First-principles data

crystal, space group, method, Sn3Ge3Se4Te2–Sn3Ge3S4Te2 mixing energy (Cm endmembers as reference) [meV per atom]
Sn3Ge3Se3STe2, "Cm, No. 8", GGA-PBEsol, -1.222